First-principles data

With VASP (HSE06 single points, Freysoldt), we obtain for threefold-coordinated oxygen vacancy in a 5 nm HfO2 film on 2.6 nm of SiO2 a binding energy of 0.000 eV, a memory window of 5.18 V, a log10 of the retention time in s of 3.48 and a log10 of the erase time in s of -1.10.